the aqueous cleavage of the Ga-O bond of Ga(OH)2(H2O)-OIn(OH)2(H2O) (a cluster model of an oxide of In, Ga, Zn or Sn, such as IGZO or ITO) by oxalic acid, 3 further explicit waters, etchant at 1 mol/L, a path on which the metal first binds the new group; LC-ωPBE-D3(BJ)/SMD//B3LYP-D4 (remark: this method missed its lab check; the change with temperature is unreliable; the metal has fewer neighbors than in many solids, so may react far more easily than its film; the metal may hold too few waters; ωB97M-V's barriers on metals are below measured ones; forms with a further bridge, which can be much lower, were left out); base-10 logarithm of the per-bond Eyring rate in s⁻¹ at 80 °C and an etchant concentration of 1 mol L⁻¹ 6.4
wet-etch step in which aqueous H2PO4⁻ breaks the Mo-O bond of the MoO3 cluster model MoO2(OH)-OMoO2OH, 3 further explicit waters, etchant at 1 mol/L, a path on which the metal first binds the new group; r2SCAN-D4/SMD//B3LYP-D4 (remark: this method missed its lab check; the change with temperature is unreliable; the vibrations don't confirm a saddle; the metal has fewer neighbors than in many solids, so may react far more easily than its film; the metal may hold too few waters; ωB97M-V's barriers on metals are below measured ones; forms with a further bridge, which can be much lower, were left out); base-10 logarithm of the per-bond Eyring rate in s⁻¹ at 80 °C and an etchant concentration of 1 mol L⁻¹ 8.5; base-10 logarithm of the per-bond Eyring rate in s⁻¹ at 160 °C and an etchant concentration of 1 mol L⁻¹ 9.3
Si–H bond-breaking reaction of the model silicon cluster Si(SiH3)3-H with water in the aqueous phase, 3 further explicit waters, in pure water, associative path; LC-ωPBE-D3(BJ)/SMD//B3LYP-D4 (remark: this method missed its lab check; the change with temperature is unreliable); decadic logarithm of the Eyring–Polanyi rate per bond in s⁻¹ at 80 °C in neat water -10.2; decadic logarithm of the Eyring–Polanyi rate per bond in s⁻¹ at 160 °C in neat water -7.5
Si cluster model SiHF2-SiH3 undergoing Si-Si oxidation by aqueous peroxyacetic acid, 3 further explicit waters, etchant at 1 mol/L, multistep oxidation; r2SCAN-D4/SMD//B3LYP-D4 (remark: this method missed its lab check; the change with temperature is unreliable); base-10 logarithm of the per-bond Eyring rate in s⁻¹ at 80 °C and an etchant concentration of 1 mol L⁻¹ 8.1